Calculated properties

Q: What does DFT (r2SCAN) give for hexagonal Mg4RhPtSi2 (P-6m2)?
A: The electron phonon coupling lambda is 0.17, the three lowest branches share of lambda is 24 %, the superconducting temperature is 0.00 K, the superconducting temperature anisotropic is 0.00 K, the Sommerfeld coefficient with phonon enhancement is 3.6 mJ/(K² mol of formula units) and the states of both spins at Fermi level is 0.16 per eV per atom.

Task: estimate the DFT (PBEsol) result for tetragonal MnCo4Ge6 (I-42m).
Answer: electron phonon coupling lambda (carriers by spin, minority) 0.69 and transport electron phonon coupling (carriers by spin, minority) 0.68